Simulation summary

| compound | space group | method | first-stage gravimetric H2 release capacity [%] |
|---|---|---|---|
| LiMgAlH6 | P63 | DFT (r2SCAN) | 3.14 |